DFT-LDA gives CSi₃ (space group P3m1) a polycrystalline transverse sound velocity of 4.731 km s⁻¹ and a θD from elastic constants of 647.5 K. DFT (PBE) predicts that SiSn (space group P6₃mc) has a polycrystalline transverse sound velocity of 2.935 km s⁻¹ and a θD from elastic constants of 317.8 K. DFT (PBEsol) predicts that SnSiC₂ (space group P3m1) has a polycrystalline transverse sound velocity of 4.628 km s⁻¹ and a θD from elastic constants of 647.3 K. DFT (PBEsol) gives PtTiSi₂ (space group Pmmm) a polycrystalline transverse sound velocity of 2.204 km s⁻¹ and a θD from elastic constants of 308.1 K. DFT (PBE) predicts that WZ aluminum arsenide has a polycrystalline transverse sound velocity of 3.272 km s⁻¹ and a θD from elastic constants of 377.6 K. Experiment gives AlAs (F-43m) a Debye temperature of 416 K (single crystal). DFT (PBE) gives Sn2GeSiO8 (space group Cmmm) a polycrystalline transverse sound velocity of 4.268 km s⁻¹ and a θD from elastic constants of 642.3 K. r2SCAN meta-GGA predicts that Ag2ZnSnS4 (space group I-4) has a polycrystalline transverse sound velocity of 1.891 km s⁻¹ and a θD from elastic constants of 223.3 K. DFT-LDA gives SiGe (space group P63/mmc) a polycrystalline transverse sound velocity of 2.516 km s⁻¹ and a θD from elastic constants of 324.8 K.